Computed values

Q: What does ωB97M-V//ωB97X-D3(BJ) give for the gas-phase dissociation MgHEt⁺ → MgH⁺ + C2H5 (remark: not checked against measurements)?
A: The dissociation energy D_0 is 1.32 eV.

Task: estimate the ωB97M-V//ωB97X-D3(BJ) result for the gas-phase dissociation MoO2Cl(OMe)⁻ → MoO2(OMe)⁻ + Cl (remark: not checked against measurements).
Answer: dissociation energy D_0 4.38 eV

Q: What does r2SCAN+rVV10 give for C2H2 adsorbed on fluorinated monoclinic HfO2(-111), with 18.3 F per nm² (coverage 0.76 per nm², intact) (remark: the surface is metastable, as it has a lower form)?
A: The vacuum energy level shift on adsorption is -0.17 eV.

Task: estimate the PBEsol ΔSCF on r2SCAN+rVV10 geometries result for a surface O atom (bonded to H and 2 Al, and to Hf of the adsorbate; donating 2 H bonds to O; level with the adsorbate-free surface's top heavy atom; one of 3 alike) beside intact adsorbed HfI4 on hydroxylated α-Al2O3(0001) (15.3 bridging OH/nm²) (coverage 0.73 × 10¹⁴ cm⁻²) (remark: its lab check passed, but had no case like this).
Answer: E_B(O 1s) (adsorbate-free surface E_vac = 0, calibrated to one experimental line) 536.11 eV and O 1s relative binding energy (substrate line set to zero) 1.77 eV